Task: estimate the HSE06 ΔSCF on r²SCAN+rVV10 geometries result for a C atom (in a molecule with no bond to the surface; bonded to 3 H and C) of intact adsorbed BuPO3H2 on low-cristobalite SiO₂ (101) facet terminated by single silanols at 4.9/nm² (coverage = 0.61/nm2) (remark: its lab check passed, but had no case like this).
Answer: core-level C 1s binding energy (from the vacuum level of the adsorbate-free surface, calibrated to one measured line) 290.37 eV